Calculated properties

Formula  Symmetry  System  Theory  Remark  Lowest optical phonon at the zone centre (negative if imaginary) [cm⁻¹]
InGa<sub>3</sub>AlP<sub>5</sub>  R3m  -  PET-OMat-S (machine-learned potential)  -  47.21
Ti (titanium)  P6/mmm  -  rev-vdW-DF2  -  125.2
In3GaSe4  P3m1  -  r2SCAN+D3(BJ)  -  18.44
Cd3SSeTe  P3m1  -  DFT (r2SCAN)  -  25.27
IrPdSi2  Pmc21  -  PET-OMat-S (machine-learned potential)  -  81.41
YGaO3  R3c  -  MACE-MPA-0 (machine-learned potential)  -  149.9
TiPtNi<sub>2</sub>Si<sub>8</sub>  Cmmm  -  PET-OMat-S (machine-learned potential)  -  -100.2
Sc<sub>2</sub>AlN<sub>3</sub>  Immm  +6.75% shear deformation between [001] and [100]  DFT (PBEsol)  doubtful  102.5
ordered AlAs<sub>0.5</sub>Sb<sub>0.5</sub>  P-4m2  -  MACE-MPA-0 (machine-learned potential)  -  81.49
YGa<sub>2</sub>AlO<sub>6</sub>  R3  -  MACE-MPA-0+D3(BJ) (machine-learned potential)  -  139.0
Hf3P2S3  P-62m  -  SevenNet-l3i5 (machine-learned potential)  -  20.44
Fe<sub>3</sub>CoNi<sub>2</sub>  P3m1  -  PET-OMat-S (machine-learned potential)  -  81.99
BAlSb<sub>2</sub>  P3m1  -  PET-OMat-S (machine-learned potential)  -  63.24
Fe<sub>2</sub>Co<sub>3</sub>Mn<sub>3</sub>  R-3m  -  SevenNet-0 (machine-learned potential)  -  72.57
B20 cobalt monosilicide  -  -  PET-OMat-S (machine-learned potential)  -  179.9
NaLuO2  R-3m  -  PET-MAD-S 1.6+D3(BJ) (machine-learned potential)  -  147.9